Compound  Space group  System  Functional  Remark  Volume [Å³/atom]
cubic GaMo6Ge  Pm-3, #200  -  PET-OMAD-S (machine-learned potential)  -  14.8
InScO3  R32  -  DFT-PBEsol  -  12.2
ScAu5  P4/mmm  -  PET-OMAD-S (machine-learned potential)  -  17.5
Cd5SSeTe3  R3m  -  optB88-vdW  -  32.4
Na4BaSb2  R-3m  -  PET-MAD-S 1.6 (machine-learned potential)  -  31.6
cubic InZn2Sr  F-43m, #216  -  DFT (LDA)  -  21.0
tetragonal FeTi4  I4/m, #87  -0.8% biaxial strain in the (001) plane  EAM (force field)  -  16.1
hexagonal GaFeO3  P6_3/mmc, #194  -  CHGNet 0.3.0 (machine-learned potential)  not the ground state  10.8